## N_O near the a-HfO₂/a-InGa₃Zn₂O₈ interface, 0.1 Å into the amorphous InGa3Zn2O8 from interface 1, at a site bonded to 2 Hf + 1 In
HSE results
remark: one site in one model; one charge is only metastable; the glass itself may hold the carrier; includes a wider rearrangement of the stack; not converged with the cell's size; its depth differs with its charge; this method missed its lab check; includes rebonding
vertical charge transition level above the VBM of amorphous InGa₃Zn₂O₈ (charge +1 → +2): 1.36 eV
ionic relaxation energy in charge state +2 after a vertical transition from charge state +1: 1.99 eV
mass-weighted atomic displacement on charge capture or emission, ΔQ (+2/+1): 15.4 amu^½ Å